Compound	Space group	Case	Functional	Remark	Result	experiment
KZnP	P63/mmc	+2% biaxial strain in the (0001) plane, other dimensions held	r2SCAN	-	energy relative to the unstrained cell 8.048 meV/atom; mean in-plane stress, positive in tension 2.919 GPa	-
barium iron cobalt arsenide BaFeCoAs2	No. 119	+2% biaxial strain in the (001) plane	PBE	-	volume 20.2 Å³/atom	-
ferroelectric lithium metaniobate	No. 161	-1% uniaxial strain along [1-100]	r2SCAN	-	computed band gap 4.00 eV	unstrained LiNbO3 (R3c): optical gap 3.78 eV
Sr2ZrRuO6	P4/mmm	-	MACE-MPA-0 (machine-learned potential)	not the ground state	shear modulus (Hill average) 74.10 GPa; Young's modulus (Hill average) 191.9 GPa; Poisson's ratio (Hill average) 0.295; longitudinal speed of sound in a polycrystal 6.756 km/s; transverse speed of sound in a polycrystal 3.643 km/s; elastic Debye temperature 504.9 K	-
Sn2TiSiO8	No. 12	-	MACE-MPA-0 (machine-learned potential)	without LO-TO splitting	highest zone-center phonon 777 cm-1	-
magnesium manganese oxide MgMnO2	No. 166	-	MACE-MPA-0 (machine-learned potential)	not the ground state	volume 10.8 Å³/atom	-
ordered InP0.25As0.75	No. 35	-	PBE	doubtful	elastic Debye temperature 217.7 K	-
AlBaSiH	No. 156	+2% biaxial strain in the (10-10) plane	PBE	-	volume 21.7 Å³/atom	-